Calculated properties

With r2SCAN, we obtain for palladium replacing silicon (Pd$_{Si}$) in Cr3Si-type Mo$_3$Si (1 out of 8) a lattice parameter a of 4.896 Å, a mean distance between the dopant and its 12 nearest neighbours of 2.768 Å and a change in average atomic volume of 0.666 %.
Calculations on Sc$_3$NiIn$_2$ [P4/mmm] with PBEsol yield a lattice parameter a of 3.187 Å, a c-axis length of 11.54 Å, a crystal density of 5.995 g/cm^3, an average distance from each atom to its closest neighbor of 2.899 Å and an average distance from Ni to its 8 nearest neighbors of 2.712 Å.
Calculations on nitrogen replacing carbon (N$_{C}$) (site 5 of 5) in WTi$_2$Si$_2$C$_5$ [R3m] (5% N doping) with r2SCAN yield a lattice parameter a of 3.166 Å, a c-axis length of 41.01 Å, a mean distance between the dopant and its 4 nearest neighbours of 2.015 Å and a change in average atomic volume of -0.664 %.
With HSE06, we obtain for yttrium replacing lanthanum (Y$_{La}$) in La$_2$Sn$_2$O$_7$ [Fd-3m] (1 out of 8) a lattice parameter a of 10.66 Å, a mean distance between the dopant and its 8 nearest neighbours of 2.470 Å and a change in average atomic volume of -1.119 %.
With HSE06, we obtain for sulfur replacing oxygen (S$_{O}$) (site 4 of 5) in KNb$_3$O$_8$ [Cmcm] (6.25% S doping) a lattice parameter a of 3.774 Å, a lattice constant b of 21.61 Å, a c-axis length of 9.259 Å, a mean shortest interatomic distance from the doping site of 2.199 Å and a change in average atomic volume of 3.481 %.
With r2SCAN, we obtain for Sc$_2$Ni$_3$Cu$_3$ [R32] a lattice parameter a of 7.078 Å, a c-axis length of 7.446 Å, a crystal density of 7.041 g/cm^3, an average distance from each atom to its closest neighbor of 2.471 Å and an average distance from Sc to its 12 nearest neighbors of 2.704 Å.
Calculations on In$_8$P$_4$As$_3$Sb [Cm] with r2SCAN yield a lattice parameter a of 28.12 Å, a lattice constant b of 4.287 Å and a c-axis length of 7.422 Å.
Calculations on Ag$_3$HfF$_7$ [Cm] with PBEsol yield a lattice parameter a of 7.552 Å, a lattice constant b of 7.799 Å, a c-axis length of 6.245 Å and a β angle of the conventional unit cell of 119.8 degrees.
With r2SCAN, we obtain for tellurium replacing bromine (Te$_{Br}$) in NaIBr$_2$ [P6$_3$/mmc] (1 out of 16) a lattice parameter a of 4.560 Å, a c-axis length of 16.79 Å, a mean distance between the dopant and its 4 nearest neighbours of 3.060 Å and a change in average atomic volume of 1.094 %.
Calculations on In substituting for Ag (next to 5 Ag and 7 Au) in Au7Ag5 [C2/m] (1 in 15) with r2SCAN yield a lattice parameter a of 12.44 Å, a lattice constant b of 4.168 Å, a c-axis length of 9.091 Å, a mean distance between the dopant and its 12 nearest neighbours of 2.929 Å and a change in average atomic volume of 0.494 %.
With r2SCAN, we obtain for In$_2$Ga$_2$PAs$_3$ [P3m1] a lattice parameter a of 4.111 Å and a c-axis length of 13.62 Å.
With r2SCAN, we obtain for Zr$_2$PdCu$_3$In$_2$ [P-4m2] a lattice parameter a of 4.557 Å and a c-axis length of 6.435 Å.